DFT results

| Compound | Space group | System | Functional | Work function φ [eV] |
|---|---|---|---|---|
| CaBe2Ge2-type Pd2Sb2Sr(1 0 0) | - | 9.3 Å slab | HSEsol | 4.09 |
| ordered CrTa0.5Nb0.5C2(11-20) | R-3m, No. 166 | 6.1 Å slab | r2SCAN+rVV10 | 4.26 |
| BaSrRhO3 | C2/m | (100) surface, 19.6 Å film | r2SCAN+D3(BJ) | 2.18 |
| HfSn6V6(10-11) | P6/mmm, No. 191 | 4.1 Å slab | HSE06 | 4.54 |
| PdSbSr(11-20) | P63/mmc, No. 194 | 11.2 Å slab | BEEF-vdW | 4.17 |
| FeSb2O6 | P42/mnm | (100) surface, 7.0 Å film | r²SCAN | 5.82 |
| Au5GeZn4(1 0 1) | P4/mmm, No. 123 | 12.5 Å slab | PBEsol | 4.56 |
| SrCu | - | (11-20) film, about 8 Å thick | OFR2 | 2.83 |
| In4IrLa(0 0 1) | Pmma, No. 51 | 22.3 Å slab | vdW-DF-C09 | 3.04 |
| Cr2N2TiW(1 1 0) | P4mm, No. 99 | 8.3 Å slab | HSE06 | 3.81 |
| Al4IrNi2Pt(1 0 0) | I4mm, No. 107 | 8.1 Å slab | PBEsol | 4.94 |
| Ta5W3(1 1 0) | P4/mmm, No. 123 | 11.4 Å slab | r²SCAN | 4.85 |